formula  system  functional  remark  ΔE_ZPE (transition state minus initial state) [eV]  pre-exponential factor at 300 °C [s⁻¹]
O out-diffusion at the Ru(10-10) surface  least tightly bound of 3 adsorbed O per cell (4.3 per nm²), returning to its most stable surface site from its most stable site up to 2.15 Å below, with the others kept on the surface  rev-vdW-DF2  not checked against measurements; rough, as the saddle is mainly a motion of other atoms; the saddle leads to a state with another adatom moved  -0.02  7.2e+12
inward hopping of P at the Si termination of tetragonal WSi2(112)  P areal density 1.2 nm⁻², initial state: most stable surface site, final state: most stable subsurface site no deeper than 2.15 Å  rev-vdW-DF2  not checked against measurements; rough, as the saddle is mainly a motion of other atoms; the saddle leads to a state with a displaced host atom  0  3.6e+12